| Crystal | Space group | Case | Functional | Remark | Formation energy [eV per atom] |
|---|---|---|---|---|---|
| Cs2SrMnBr6 | P-3m1, trigonal | - | r²SCAN+rVV10 | - | -2.1 |
| TiAlCu3 | R3m, rhombohedral | - | r2SCAN | doubtful: it includes the strain energy of another functional's geometry | -0.2 |
| ordered Hf0.8Zr0.2S2 | C2/m, monoclinic | - | PET-OMat-S+D3(BJ) (machine-learned potential) | - | -1.7 |
| Ta3Si5Ge | C2, monoclinic | - | r2SCAN | - | -0.4 |
| rubidium copper trichloride (RbCuCl3) | I4/mcm, tetragonal | - | PBEsol | - | -1.2 |
| ordered Sc0.6Ga0.2Al0.2N | Imm2, orthorhombic | - | HSE06 | - | -1.4 |
| β-magnesium pyrophosphate | - | - | r2SCAN | - | -2.8 |
| RhSeI | P21/m, monoclinic | - | r²SCAN+D3(BJ) | - | -0.5 |
| Tl2HfCl4Br2 | C2/m, monoclinic | - | PET-OMat-S (machine-learned potential) | - | -1.6 |
| ordered Ti2Ge0.5Si0.5 | P4/mcc, tetragonal | - | optB86b-vdW | doubtful: it includes the strain energy of another functional's geometry | -0.6 |
| Co2Ag2Cu3 | C2/m | - | PBEsol | - | 0.2 |
| In4PAsBi2 | Amm2 | - | r2SCAN | - | -0.2 |
| Pt5Au4 | I4/mmm, tetragonal | - | MACE-MPA-0 (machine-learned potential) | - | 0.1 |
| MgZr3 | R-3m, rhombohedral | - | optPBE-vdW | doubtful: it includes the strain energy of another functional's geometry | 0.0 |
| K2CuNbSe4 | Fddd, orthorhombic | - | r²SCAN+rVV10 | - | -1.1 |
| La3Ag4Sn2Ge2 | C2/m, monoclinic | - | MACE-MPA-0 (machine-learned potential) | - | -0.6 |
| ordered CuAl0.5Ga0.5SeTe | C2, monoclinic | - | PBEsol | - | -0.4 |
| HfTa3C2 | P-3m1, trigonal | - | MACE-MPA-0 (machine-learned potential) | - | -0.6 |
| YBiO4 | C2/c, monoclinic | - | PBEsol | - | -2.1 |
| Pt4Au | I4/m, tetragonal | - | rev-vdW-DF2 | doubtful: it includes the strain energy of another functional's geometry | 0.0 |
| AuZn5 | P-62m, hexagonal | - | r2SCAN | - | -0.1 |
| NbMoSe2Te2 | Cm, monoclinic | free-standing 2D crystal, layer count 1 | r²SCAN+rVV10 | doubtful: it includes the strain energy of another functional's geometry | -0.5 |
| AgCd2GaSe4 | I-42m, tetragonal | - | r²SCAN+rVV10 | - | -0.6 |
| TiCuGeSi | P4/nmm | - | BEEF-vdW | doubtful: it includes the strain energy of another functional's geometry | -0.3 |
| TiW4 | I4/m | - | PBEsol | - | -0.1 |
| Nb4VGa3 | I4/mcm, tetragonal | - | r²SCAN+SOC | doubtful: it includes the strain energy of another functional's geometry | -0.4 |
| PbSn4S5 | I4 | - | r²SCAN+SOC | doubtful: it includes the strain energy of another functional's geometry | -0.4 |
| SrCa2In4O9 | R32, rhombohedral | - | PBEsol | - | -2.1 |
| ordered Sb2Se0.5Te2.5 | P2/m, monoclinic | - | rev-vdW-DF2 | - | -0.2 |
| LaPt3Sb | I4mm | - | PBEsol | - | -0.8 |
| ordered Hf0.25Zr0.25Ti0.5SSe | C2/m, monoclinic | - | vdW-DF2 | - | -1.4 |
| Ti6Ni7 | R-3m, rhombohedral | - | HSE06 | doubtful: it includes the strain energy of another functional's geometry | -0.3 |